Calculated properties

[DFT-LDA] GaAlAsSb (space group R3m) (remark: doubtful): electron effective mass = 0.10 mₑ
[DFT (r2SCAN)] H5As2PO10 (space group No. 2): electron effective mass = 0.56 mₑ
[r2SCAN+rVV10] GeSb2Se2Te2 (space group No. 160) (remark: doubtful): electron effective mass = 0.13 mₑ
[PBE+D3(BJ)] Hf3ZrSe8 (space group No. 164), 2D slab, number of layers: 1: electron effective mass = 0.30 mₑ
[PBEsol+D3] Ga2Al3AsSb4 (space group R3m): electron effective mass = 0.10 mₑ
[rev-vdW-DF2] GeBiSbTe4 (space group R3m): electron effective mass = 0.09 mₑ
[DFT (r2SCAN)] Ga3BP4 (space group No. 215): electron effective mass = 0.27 mₑ
[DFT (PBEsol)] Hg3Mg3SeS5 (space group No. 157): electron effective mass = 0.10 mₑ